Calculated properties

DFT-r2SCAN run on α-alane (AlH₃) finished: ΔE_f = -0.07 eV per atom [experiment: formation enthalpy = -11.4 kJ/mol (hexagonal, 298 K)]
DFT-r2SCAN run on (112̄0)-oriented MgPdSn surface in R3̄m finished: E_surf = 0.96 J m⁻²
DFT-r2SCAN run on TlAgZn₂As₂Se₄S₂ in I222 finished: crystal binding energy relative to isolated atoms = 2.92 eV per atom
vdW-DF-cx run on Ga₂Se₅ in I4/m finished: ΔE_f = -0.38 eV per atom